crystal & space group & method & result \\
\hline
intermetallic Hf2VAl & P4/mmm, tetragonal & r²SCAN & absorptive part of the interband relative permittivity at 3 eV 23; absorptive part of the interband relative permittivity at 5 eV 8.7 \\
rhombohedral Co17Gd2 & - & r²SCAN & absorptive part of the interband relative permittivity at 0.5 eV 122; absorptive part of the interband relative permittivity at 0.75 eV 68; absorptive part of the interband relative permittivity at 1 eV 46; absorptive part of the interband relative permittivity at 1.25 eV 34; absorptive part of the interband relative permittivity at 1.5 eV 26; absorptive part of the interband relative permittivity at 2 eV 21 \\
TaMoSe4 (tantalum molybdenum selenide) & P-6m2, hexagonal & r2SCAN+rVV10 & absorptive part of the interband relative permittivity at 3 eV 11; absorptive part of the interband relative permittivity at 5 eV 11 \\
intermetallic Sc5RuRh4 & P4/mmm, tetragonal & r²SCAN & absorptive part of the interband relative permittivity at 0.5 eV 100; absorptive part of the interband relative permittivity at 0.75 eV 62; absorptive part of the interband relative permittivity at 1 eV 41; absorptive part of the interband relative permittivity at 1.25 eV 26; absorptive part of the interband relative permittivity at 1.5 eV 18; absorptive part of the interband relative permittivity at 2 eV 9.8 \\
Sr2TaPt7P3 & I-4m2 & r²SCAN & absorptive part of the interband relative permittivity at 3 eV 14; absorptive part of the interband relative permittivity at 5 eV 7.5 \\
intermetallic Rh5Pt4Zn & Pmmm, orthorhombic & r²SCAN & absorptive part of the interband relative permittivity at 3 eV 13; absorptive part of the interband relative permittivity at 5 eV 4.7 \\
IrSrBN & P4/nmm, tetragonal & r²SCAN & absorptive part of the interband relative permittivity at 3 eV 5.7; absorptive part of the interband relative permittivity at 5 eV 5.5 \\
intermetallic MgZn2Ga & P4/mmm, tetragonal & r²SCAN & absorptive part of the interband relative permittivity at 0.5 eV 38; absorptive part of the interband relative permittivity at 0.75 eV 19; absorptive part of the interband relative permittivity at 1 eV 22; absorptive part of the interband relative permittivity at 1.25 eV 37; absorptive part of the interband relative permittivity at 1.5 eV 34; absorptive part of the interband relative permittivity at 2 eV 32 \\
Ca2Zn4AlSi3 (calcium zinc aluminum silicide) & P-4m2, tetragonal & r²SCAN & absorptive part of the interband relative permittivity at 3 eV 22; absorptive part of the interband relative permittivity at 5 eV 6.8 \\
intermetallic Sc5TaIr6 & Immm, orthorhombic & r²SCAN & absorptive part of the interband relative permittivity at 0.5 eV 34; absorptive part of the interband relative permittivity at 0.75 eV 32; absorptive part of the interband relative permittivity at 1 eV 27; absorptive part of the interband relative permittivity at 1.25 eV 30; absorptive part of the interband relative permittivity at 1.5 eV 30; absorptive part of the interband relative permittivity at 2 eV 16 \\
Y6S5 (yttrium sulfide) & C2/m, monoclinic & r²SCAN & absorptive part of the interband relative permittivity at 3 eV 3.5; absorptive part of the interband relative permittivity at 5 eV 2.6 \\
intermetallic NiCu & P4/nmm, tetragonal & r²SCAN & absorptive part of the interband relative permittivity at 3 eV 9.9; absorptive part of the interband relative permittivity at 5 eV 4.6 \\
Ti3Se3S & P63/m & r²SCAN & absorptive part of the interband relative permittivity at 3 eV 5.8; absorptive part of the interband relative permittivity at 5 eV 7.4 \\
Lu3PtAl3Si2 (lutetium platinum aluminum silicide) & P-62m, hexagonal & r²SCAN & absorptive part of the interband relative permittivity at 3 eV 20; absorptive part of the interband relative permittivity at 5 eV 9.6 \\
MgIrZn2 & Fm-3m & r²SCAN & absorptive part of the interband relative permittivity at 3 eV 9.0; absorptive part of the interband relative permittivity at 5 eV 4.9 \\
Rh4SiP & R-3m, rhombohedral & r²SCAN & absorptive part of the interband relative permittivity at 3 eV 6.6; absorptive part of the interband relative permittivity at 5 eV 10 \\
intermetallic Cu2AgZn & Pmmn, orthorhombic & r²SCAN & absorptive part of the interband relative permittivity at 0.5 eV 19; absorptive part of the interband relative permittivity at 0.75 eV 15; absorptive part of the interband relative permittivity at 1 eV 20; absorptive part of the interband relative permittivity at 1.25 eV 24; absorptive part of the interband relative permittivity at 1.5 eV 19; absorptive part of the interband relative permittivity at 2 eV 5.1 \\
intermetallic Dy3Ir3Ga8 & Immm, orthorhombic & r²SCAN & absorptive part of the interband relative permittivity at 0.5 eV 54; absorptive part of the interband relative permittivity at 0.75 eV 33; absorptive part of the interband relative permittivity at 1 eV 34; absorptive part of the interband relative permittivity at 1.25 eV 25; absorptive part of the interband relative permittivity at 1.5 eV 20; absorptive part of the interband relative permittivity at 2 eV 20 \\
intermetallic Ta4CoRh & P4/mcc, tetragonal & r²SCAN & absorptive part of the interband relative permittivity at 3 eV 19; absorptive part of the interband relative permittivity at 5 eV 13 \\
intermetallic CaYGa2 & Amm2, orthorhombic & r²SCAN & absorptive part of the interband relative permittivity at 3 eV 8.3; absorptive part of the interband relative permittivity at 5 eV 8.7 \\
intermetallic MoRh4Ir & Cmmm, orthorhombic & r²SCAN & absorptive part of the interband relative permittivity at 0.5 eV 154; absorptive part of the interband relative permittivity at 0.75 eV 121; absorptive part of the interband relative permittivity at 1 eV 101; absorptive part of the interband relative permittivity at 1.25 eV 86; absorptive part of the interband relative permittivity at 1.5 eV 70; absorptive part of the interband relative permittivity at 2 eV 47 \\
intermetallic La4CuAu3 & Pmm2, orthorhombic & r²SCAN & absorptive part of the interband relative permittivity at 3 eV 6.4; absorptive part of the interband relative permittivity at 5 eV 5.6 \\
RhPdZn2 & Fm-3m & r²SCAN & absorptive part of the interband relative permittivity at 0.5 eV 15; absorptive part of the interband relative permittivity at 0.75 eV 17; absorptive part of the interband relative permittivity at 1 eV 19; absorptive part of the interband relative permittivity at 1.25 eV 22; absorptive part of the interband relative permittivity at 1.5 eV 21; absorptive part of the interband relative permittivity at 2 eV 17 \\
Zr2CuGe2 & C2/m & r²SCAN & absorptive part of the interband relative permittivity at 3 eV 15; absorptive part of the interband relative permittivity at 5 eV 12 \\
intermetallic Sr4Mg3Zn2 & C2/m, monoclinic & r²SCAN & absorptive part of the interband relative permittivity at 3 eV 5.0; absorptive part of the interband relative permittivity at 5 eV 2.0 \\
intermetallic YPd5Ga2 & Immm, orthorhombic & r²SCAN & absorptive part of the interband relative permittivity at 3 eV 9.7; absorptive part of the interband relative permittivity at 5 eV 5.4 \\
intermetallic Ba2PdAu & P21/m, monoclinic & r²SCAN & absorptive part of the interband relative permittivity at 3 eV 8.4; absorptive part of the interband relative permittivity at 5 eV 4.4 \\
intermetallic CuZnGa3 & C2/m, monoclinic & r²SCAN & absorptive part of the interband relative permittivity at 3 eV 10; absorptive part of the interband relative permittivity at 5 eV 3.3 \\
intermetallic Zr2Bi & Cmcm, orthorhombic & r²SCAN & absorptive part of the interband relative permittivity at 0.5 eV 51; absorptive part of the interband relative permittivity at 0.75 eV 37; absorptive part of the interband relative permittivity at 1 eV 30; absorptive part of the interband relative permittivity at 1.25 eV 27; absorptive part of the interband relative permittivity at 1.5 eV 28; absorptive part of the interband relative permittivity at 2 eV 19 \\
CaHfZr2N4 (calcium hafnium zirconium nitride) & Imma, orthorhombic & r²SCAN & absorptive part of the interband relative permittivity at 3 eV 2.5; absorptive part of the interband relative permittivity at 5 eV 4.1 \\
Ag2F5 (silver fluoride) & C2/c, monoclinic & r²SCAN & absorptive part of the interband relative permittivity at 3 eV 2.6; absorptive part of the interband relative permittivity at 5 eV 1.3 \\
intermetallic Mg2RuIn & Immm, orthorhombic & r²SCAN & absorptive part of the interband relative permittivity at 0.5 eV 32; absorptive part of the interband relative permittivity at 0.75 eV 36; absorptive part of the interband relative permittivity at 1 eV 27; absorptive part of the interband relative permittivity at 1.25 eV 19; absorptive part of the interband relative permittivity at 1.5 eV 14; absorptive part of the interband relative permittivity at 2 eV 11 \\